Crystal	System	Theory	Remark	Result
interstitial oxygen in amorphous InGaZnO4 quenched at 3 K/ps	at a site where it rests at charge 0 as a peroxide ion, with O bonded to Ga at 1.92 Å, In at 2.22 Å, and O bonded to Ga at 1.94 Å, In at 2.14 Å, Fermi level at the conduction band minimum, against ½O2	HSE06 (relaxed in HSE06)	a learned potential made the glass; not checked against measurements, and a related check on crystals missed; one site in one model	E^f (q = 0) 0.80 eV; E^f (q = -1) 0.45 eV; E^f (q = -2) -0.50 eV
interstitial O in amorphous In-Ga-Zn oxide (In:Ga:Zn = 1:4:1)	at a site where it rests at charge 0 as a peroxide ion, with O bonded to Ga at 1.91 Å, Zn at 1.94 Å, and O bonded to Ga at 1.86 Å, In at 2.26 Å, Fermi level at the conduction band minimum, against ½O2	DD-PBE0	a learned potential made the glass; not checked against measurements, and a related check on crystals missed; one site in one model	E^f (q = -2) -2.44 eV
CF2C(O)CC(CF)O on the (111) surface of copper	-	r2SCAN+rVV10//rev-vdW-DF2	the same calculation in rev-vdW-DF2 missed its lab check	formation energy referenced to gas-phase H2O, CH4, HF and H2 12.26 eV
adsorbed CH3CC on the Si termination of C49-TiSi2(021) (indexed with a < c < b)	-	RPBE//rev-vdW-DF2	the same calculation in rev-vdW-DF2 missed its lab check	formation energy referenced to gas-phase CH4 and H2 4.03 eV
O-site N dopant in amorphous InGaZnO (In/Ga/Zn = 2/3/1)	at an O site originally bonded to Ga at 1.88 Å, Ga at 2.02 Å, Zn at 2.12 Å, In at 2.22 Å, Fermi level at the conduction band minimum, against ½N2 and ½O2	HSE06 (relaxed in HSE06)	a learned potential made the glass; not checked against measurements, and a related check on crystals missed; one site in one model	E^f (q = +1) 6.25 eV; E^f (q = 0) 4.84 eV; E^f (q = -1) 3.48 eV
amorphous gallium zinc oxide (Ga:Zn = 2:1 in atomic ratio) with interstitial chlorine	at a site where it rests at charge -1 as a chloride ion, with Cl bonded to Zn at 2.29 Å, Ga at 2.42 Å, Fermi level at the conduction band minimum, against ½Cl2	HSE06 (relaxed in HSE06)	a learned potential made the glass; not checked against measurements; one site in one model	E^f (q = -1) -1.10 eV
cyclic C(CH2CH3)CH2CH2CHCH adsorbed on the Rh(211) surface	-	RPBE//rev-vdW-DF2	the same calculation in rev-vdW-DF2 missed its lab check	formation energy referenced to gas-phase CH4 and H2 6.58 eV
interface-adjacent O vacancy in the SiO2/4H-SiC(1-100) heterostructure	4.6 Å into the amorphous SiO2 from interface 2, at a site bonded to 2 Si, Fermi level at the VBM of 4H-SiC, against O2 molecules	r2SCAN meta-GGA	one site in one model; not converged with the cell's size; not checked against measurements	defect formation energy E_f for q = +2 3.80 eV
interstitial O in amorphous Ga2O3	at a site where it rests at charge 0 as a peroxide ion, with O bonded to Ga at 1.95 Å, Ga at 1.97 Å, and O bonded to Ga at 1.91 Å, Ga at 2.03 Å, Fermi level at the conduction band minimum, against ½O2	r2SCAN meta-GGA	a learned potential made the glass; not checked against measurements, and a related check on crystals missed; a single hole may be bound too weakly; one site in one model	E^f (q = -1) -0.52 eV
surface-bound SiCl2F on silicon-terminated tetragonal WSi2(112)	-	optB88-vdW//rev-vdW-DF2	the same calculation in rev-vdW-DF2 missed its lab check; some starts fell apart, so it may be short-lived	formation energy referenced to gas-phase HF, SiH4, HCl and H2 -4.06 eV
Ru(CH2CHCHCH) on the (10-15) surface of ruthenium	-	r2SCAN+rVV10//rev-vdW-DF2	the same calculation in rev-vdW-DF2 missed its lab check	E_f [reference phases: Ru(s), CH4(g), H2(g)] 2.72 eV
interstitial O in amorphous In-Ga oxide (In:Ga = 1:5)	at a site where it rests at charge 0 as a peroxide ion, with O bonded to Ga at 1.94 Å, Ga at 1.95 Å, and O bonded to Ga at 1.94 Å, Fermi level at the conduction band minimum, against ½O2	HISS	a learned potential made the glass; not checked against measurements, and a related check on crystals missed; one site in one model	E^f (q = 0) 1.17 eV
SiClCH3 adsorbed on Co/Si-terminated CoSi(100)	-	RPBE//rev-vdW-DF2	the same calculation in rev-vdW-DF2 missed its lab check	formation energy referenced to gas-phase CH4, SiH4, HCl and H2 -0.65 eV
F interstitial in amorphous In-Ga-Zn-O (In:Ga:Zn = 2:2:1)	at a site where it rests at charge -1 as a fluoride ion, with F bonded to Zn at 2.01 Å, In at 2.24 Å, In at 2.27 Å, Fermi level at the conduction band minimum, against ½F2	HSE06 (relaxed in HSE06)	a learned potential made the glass; not checked against measurements; one site in one model	E^f (q = -1) -3.81 eV
SiBrI2 adsorbed on Si-terminated NbSi2(10-12)	-	r2SCAN+rVV10//rev-vdW-DF2	the same calculation in rev-vdW-DF2 missed its lab check	formation energy referenced to gas-phase HBr, SiH4, HI and H2 -3.56 eV
F on O's site in amorphous In-Ga-Zn oxide (In:Ga:Zn = 5:1:3)	at an O site originally bonded to Ga at 1.79 Å, Zn at 1.88 Å, In at 2.10 Å, Fermi level at the conduction band minimum, against ½F2 and ½O2	DD-PBE0	a learned potential made the glass; not checked against measurements; one site in one model	E^f (q = +1) -0.99 eV
cyclo[CH(SiH2)CHCHCHCH] adsorbed on Mo/Si-terminated tetragonal MoSi2(110)	-	RPBE//rev-vdW-DF2	the same calculation in rev-vdW-DF2 missed its lab check	formation energy referenced to gas-phase SiH4, CH4 and H2 5.98 eV
a-HfO2/a-In3GaZn2O8 interface with a nearby oxygen vacancy	2.0 Å into the amorphous HfO2 from interface 1, at a site bonded to 2 Hf + 1 Zn, Fermi level at the VBM of amorphous In3GaZn2O8, against O2 molecules	HISS	one site in one model; a lower structure may be missing; not checked against measurements	defect formation energy E_f for q = +2 -1.15 eV
self-trapped holes (a peroxide at charge +2) in amorphous In-Zn oxide (In:Zn = 5:1)	on atoms within a few Å of an O site at the top of the valence band, originally bonded to Zn at 1.90 Å, In at 2.09 Å, In at 2.22 Å, Fermi level at the conduction band minimum, against the perfect film	DD-PBE0	a learned potential made the glass; not checked against measurements, and a related check on crystals missed; one site in one model	E^f (q = +2) 2.36 eV
Al(EtCp)(CH3) adsorbed on Al-terminated RuAl(100)	-	RPBE//rev-vdW-DF2	the same calculation in rev-vdW-DF2 missed its lab check	E_f [reference phases: Al(s), CH4(g), H2(g)] 8.91 eV
one absorbed water molecule (undissociated or split into a hydroxyl pair) in an amorphous oxide with cation ratio In:Ga:Zn = 3:1:1	at a site beside a void where it rests at charge 0 as a whole molecule, with O bonded to In at 2.33 Å, In at 2.59 Å, Fermi level at the conduction band minimum, against water vapour	HSE06 hybrid DFT	a learned potential made the glass; not checked against measurements, and a related check on crystals missed; without dispersion; one site in one model	E^f (q = 0) -0.52 eV
a-Al2O3/a-SiO2 interface with a nearby oxygen vacancy	3.0 Å into the amorphous SiO2 from interface 2, at a site bonded to 2 Si, Fermi level at the VBM of amorphous Al2O3, against O2 molecules	HISS	one site in one model; not checked against measurements	defect formation energy E_f for q = +1 2.95 eV; defect formation energy E_f for q = 0 5.94 eV
O-site N dopant in amorphous InGaZnO (In/Ga/Zn = 1/3/2)	at an O site originally bonded to Ga at 1.86 Å, Ga at 1.87 Å, Ga at 2.19 Å, In at 2.30 Å, Fermi level at the conduction band minimum, against ½N2 and ½O2	HISS	a learned potential made the glass; not checked against measurements, and a related check on crystals missed; one site in one model	E^f (q = -1) 3.31 eV
atomic O adsorbed on Al-terminated θ-CuAl2(001) precovered with 10.9 O per nm²	1.46 nm² cell	rev-vdW-DF2	this method missed its lab check on clean surfaces; the surface itself rearranges; the layer rearranges into a higher form than its reference, and a lower one may exist; the layer has a lower arrangement that the search missed; may include a further rebuilding of the surface	formation energy referenced to gas-phase H2O and H2 -2.71 eV; adsorption energy difference from the bare surface (positive if weaker) -0.60 eV